Computed values

With r2SCAN+rVV10 with HSE06 band edges, we obtain for Fm-3m CsF(100) on Cmce Ba2PdF6(100) a valence band offset of CsF with respect to Ba2PdF6 of -1.31 eV and a conduction band offset of CsF with respect to Ba2PdF6 of 2.01 eV.

With HSE06 with spin–orbit coupling, we obtain for Ge/Si0.9375Ge0.0625 on Si0.5Ge0.5(001) a conduction band offset of Si0.9375Ge0.0625 with respect to Ge of -0.629 eV, a valence band offset of Ge with respect to Si0.9375Ge0.0625 of 0.757 eV, a calculated Eg(Ge) of 0.681 eV and a calculated Eg(Si0.9375Ge0.0625) of 0.809 eV.